cubic ordered Sr₀.₂₅Ca₀.₇₅Se (Pm3̄m) / r2SCAN+D3(BJ) (remark: doubtful: it includes the strain energy of another functional's geometry) / enthalpy of mixing ΔH_mix from the Fm3̄m end members SrSe and CaSe: 22.79 meV per atom